Pt3BaAs [C2/c], Au_Pt center (9-fold site), 1/18 substitution by DFT (r2SCAN) -> density of states N(E) averaged over approximately EF ± 0.4 eV 0.458 states/eV per atom
Al4CuRu4Nb (010) surface [Amm2], slab thickness = 4.2 Å by hybrid DFT (HSE06) -> density of states N(E) averaged over approximately EF ± 0.2 eV 0.411 states/eV per atom
SnCuAg [F-43m], In_Ag center, 1/8 substitution by r²SCAN+rVV10 -> energy of substitution -0.51 eV
lanthanum lutetium oxide (11-20) surface [P6_3/mmc], slab thickness = 5.7 Å by DFT (r2SCAN) -> surface energy γ 1.23 J/m^2
GaNi2La (10-10) surface [P6_3/mmc], slab thickness = 7.2 Å by hybrid DFT (HSE06) (remark: doubtful) -> density of states N(E) averaged over approximately EF ± 0.2 eV 0.444 states/eV per atom
Sn2Rh (101) surface [I4/mcm], slab thickness = 4.2 Å by HISS -> E_vac − EF 4.84 eV
Cu5Pd6V [Cmmm] by DFT (r2SCAN) -> atomic volume 13.3 Å3/atom
W2VNb [F-43m], Pb_V center, 1/8 substitution by HISS -> density of states N(E) averaged over approximately EF ± 0.4 eV 0.607 states/eV per atom
Hf2TaSSe5 [Cm] by BEEF-vdW -> density of states N(E) averaged over approximately EF ± 0.2 eV 0.331 states/eV per atom
Al8IrHf2 [P4/mmm], Al_Hf^{0} center, 33-atom cell, μi = μi(pure element) by SevenNet-0 (machine-learned potential) -> formation energy E_f 1.75 eV
Zr5Sb3P [P6_3/mcm], Sb_Zr^{0} center (17-fold site), 36-site supercell by DFT (r2SCAN) -> largest displacement magnitude among host-lattice atoms 0.311 Å
Zn2Pd2Zr, (100)-oriented slab, film thickness ~11 Å, plane indexed on the ordered lattice by hybrid DFT (HSE06) -> E_vac − EF 4.38 eV
HgAg2GeSe2Te2 [C2], Na_Ag center, 1/8 substitution by evGW0@r²SCAN -> theoretical largest gap near EF 0.316 eV, theoretical electronic gap between occupied and empty levels 0.316 eV
IrLa6Te2 [P31m], Ir_Te^{0} center, 27-site supercell by hybrid DFT (HSE06) -> density of states N(E) averaged over approximately EF ± 0.4 eV 0.868 states/eV per atom
B2NP [R3m], B_P^{0} center (site 2 of 2), 32-atom cell, μi = μi(pure element) by DFT (PBEsol) -> formation energy E_f 0.77 eV
Zr4CoP [P4/mcc], Al substituting for Co, 1 in 4 by DFT (r2SCAN) -> unit cell dimension a 6.455 Å, unit-cell parameter c 5.405 Å, mean dopant-site bond length (CN = 10) 2.796 Å, ΔV_atom/V_atom 1.239 %
WBa2O3F4 [Cc], Se_O center (site 3 of 3), 1/12 substitution by WC (remark: doubtful: it includes the strain energy of another functional's geometry) -> energy of substitution 4.99 eV
CuNiPtTa (100) surface [I-4m2], slab thickness = 3.8 Å by DFT (r2SCAN) -> density of states N(E) averaged over approximately EF ± 0.2 eV 0.398 states/eV per atom
CdK2CsF5 (010) surface [Immm], slab thickness = 9.6 Å by hybrid DFT (HSE06) -> mean distance to the closest neighbouring atom 2.390 Å, distance between the top and bottom atomic planes of the slab 8.918 Å, shortest interatomic distance d_min 2.202 Å
Nb2B3 [Cmcm] by DFT (r2SCAN) -> atomic volume 10.1 Å3/atom
Ni2CoFe2 (10-11) surface [R-3m], slab thickness = 4.3 Å by r²SCAN+rVV10 (remark: doubtful: it includes the strain energy of another functional's geometry) -> surface energy γ 2.71 J/m^2
B1 cadmium selenide, Li_Cd center, 1/16 substitution by DFT (r2SCAN) -> theoretical electronic gap between occupied and empty levels 0.000 eV
Zr5C4N (010) surface [Immm], slab thickness = 7.0 Å by SG4 -> density of states N(E) averaged over approximately EF ± 0.2 eV 0.215 states/eV per atom
InRuLa3, (10-10)-oriented slab, thickness t ≈ 13 Å (ordered-cell indices), Lu substitution at the outermost La sites by SOGGA -> density of states N(E) averaged over approximately EF ± 0.2 eV 0.848 states/eV per atom